Computed values

Crystal, Symmetry, System, Method, Remark, Result
Ti₃Mo₂Ni, "P4/mmm, No. 123", same cell size and shape as Ti₃Mo₂Al, DFT (PBEsol), -, resistivity ρ at 300 K 39.1 micro-ohm cm
Si4Ge3Sn, Cm, -3% biaxial strain in the (001) plane, HSEsol, doubtful, calculated bandgap energy 0.23 eV
YZn₃Al₂, "P6/mmm, No. 191", -, DFT (PBEsol), -, wavenumber of the lowest-lying optical phonon at the Brillouin zone centre (negative if imaginary) 56.51 cm⁻¹
Ti5Ru, Cmmm, -, HSE06 hybrid DFT, -, DOS within ~0.2 eV of EF 0.719 states/eV per atom
Ag₂HgGeSe₂Te₂, "Fmm2, No. 42", -1.5% strain applied along the [100] axis, HSE06 hybrid DFT, -, calculated bandgap energy 0.31 eV
Mg₆SSe₂Te₃, "Pm, No. 6", ε_biax = +2.4% in the (100) plane, r2SCAN+D3(BJ)-ATM, -, direction-averaged optical dielectric constant 4.634; directionally averaged long-wavelength refractive index 2.153
Sc6TaVO2, Fm-3m, -, r2SCAN+rVV10, -, DOS within ~0.2 eV of EF 0.872 states/eV per atom; spin polarisation near the Fermi level -31.28 %; maximum atom-resolved spin moment 2.965 μB
ordered Mg₀.₂Cd₀.₈S, "I-4, No. 82", -, PET-OMAD-S+D3(BJ) (machine-learned potential), without LO-TO splitting, highest-frequency Γ mode without LO–TO splitting 356 cm⁻¹
LuOH, "R-3m, No. 166", -, r2SCAN+D3(BJ), without LO-TO splitting, highest-frequency Γ mode without LO–TO splitting 1223 cm⁻¹
Hf2SiN, P63/mmc, -, MS2, -, E_form -1.14 eV/atom
YLu₅WO₁₂, "P1, No. 1", -, DFT (PBEsol), -, cell volume per atom 12.7 Å³/atom
Cr4Te3Se5, R3, -, SevenNet-0 (machine-learned potential), -, polycrystalline shear modulus in the Voigt-Reuss-Hill approximation 37.34 GPa; modulus of elasticity (Hill average) 94.25 GPa; maximum zone-centre phonon frequency ω_max of the modelled cell 214.5 cm⁻¹; CrSe₂–CrTe₂ mixing energy (Pa-3 endmembers as reference) 1.342 meV/atom; ν_VRH 0.262; longitudinal acoustic velocity (polycrystalline average) 4.215 km s⁻¹
GaAl5P6, P3m1, -, M06-2X, -, calculated direct band gap 5.296 eV
TaCuCo₄, "F-43m, No. 216", -, PET-OMat-S (machine-learned potential), -, longitudinal acoustic velocity (polycrystalline average) 5.163 km s⁻¹; S-wave velocity of the polycrystalline material 2.661 km s⁻¹; θD^el 387.6 K
TiCoNiGa, "I-4m2, No. 119", pressure: 4 GPa, HSE06 hybrid DFT, -, wavenumber of the lowest-lying optical phonon at the Brillouin zone centre (negative if imaginary) 181.4 cm⁻¹
InGa₅BAs₇, "R3m, No. 160", +1.5% strain applied along the [0001] axis, HISS, -, calculated bandgap energy 0.40 eV
GeBiSe₃, "R-3, No. 148", -, PET-OMat-S+D3(BJ) (machine-learned potential), -, C44 11.44 GPa; ν_VRH 0.290
In2B4As3Sb3, P3m1, -, DFT (PBEsol), -, C33 196.1 GPa; C44 28.64 GPa; ν_VRH 0.280; Vickers hardness (empirical model) 6.286 GPa; longitudinal acoustic velocity (polycrystalline average) 4.797 km s⁻¹; S-wave velocity of the polycrystalline material 2.650 km s⁻¹
Cd₂Zn₂S₃Se, "Amm2, No. 38", -, DFT (PBEsol), -, bulk modulus K 66 GPa
BaMgPH, "P6₃mc, No. 186", -, DFT (PBEsol), -, wavenumber of the lowest-lying optical phonon at the Brillouin zone centre (negative if imaginary) 67.94 cm⁻¹; direction-averaged optical dielectric constant 7.117; directionally averaged long-wavelength refractive index 2.668
Ti₂WAl₃, "Cmmm, No. 65", -, DFT-LDA, -, DOS within ~0.2 eV of EF 0.651 states/eV per atom
TiCu₂Zn, "Fm-3m, No. 225", -, WC, -, DOS within ~0.2 eV of EF 0.433 states/eV per atom; Fermi velocity averaged over the Fermi surface 4.330 10⁵ m/s
MoNi₆Zn, "P4/mmm, No. 123", -, r2SCAN+rVV10, -, E_form -0.11 eV/atom
ZnCd2Al2S6, P1, on the lattice of ZnCd2Al2Se6, DFT (PBEsol), without LO-TO splitting, highest-frequency Γ mode without LO–TO splitting 394 cm⁻¹